Calculated properties

Formula & Symmetry & Functional & Magnetic moment per atom [μB/atom] \\
\hline
cubic Na$_{3}$SbSe$_{4}$ & - & HSEsol & 0.00 \\
Nb$_{5}$Ga$_{3}$ & #140 & r²SCAN & 0.00 \\
CuAlCl4 & P-42c & r²SCAN+rVV10 & 0.00 \\
BaI$_{2}$ & #141 & PBE & 0.00 \\
Ba2SiS4 & Ama2 & r²SCAN & 0.00 \\
BaCu$_{2}$As$_{4}$ & #70 & r²SCAN+rVV10 & 0.00 \\
ReMnB & #180 & r²SCAN & 0.00 \\
Zn3Al2Te6 & R3 & HSEsol & 0.00 \\